compound	case	theory	remark	C_Q (e²qQ/h) of ²H [MHz]	electric field gradient asymmetry parameter
amorphous In-Ga-O with In:Ga = 1:2	H atom (of a hydroxyl; nearest O at 0.979 and 2.14 Å; its O has Ga at 1.90 Å (which has 4 O), Ga at 1.94 Å (4 O)) at interstitial H (charge +1; as a hydroxyl; nearest metals Ga at 2.4 Å, Ga at 2.4 Å, Ga at 3.0 Å, Ga at 3.1 Å and In at 3.4 Å)	r2SCAN	such values missed their lab check, which had only other elements; a learned potential made the glass	0.254	0.13
a-In–Ga–Zn–O with cation ratio In:Ga:Zn = 1:4:1	H atom (of a hydroxyl; nearest O at 1.041 and 1.43 Å; its O has Zn at 2.09 Å (which has 4 O), In at 2.13 Å (5 O), Zn at 2.22 Å (5 O)) at interstitial H (charge -1; as a hydroxyl; nearest metals Zn at 2.4 Å, Ga at 2.5 Å, In at 2.6 Å, Zn at 2.7 Å and Zn at 2.7 Å)	LAK on r2SCAN geometries	such values missed their lab check, which had only other elements; a learned potential made the glass; it may ionize in a larger cell; metals trap two of the electrons, and in HSE06 such forms are almost never as stable as charge +1	0.111	0.10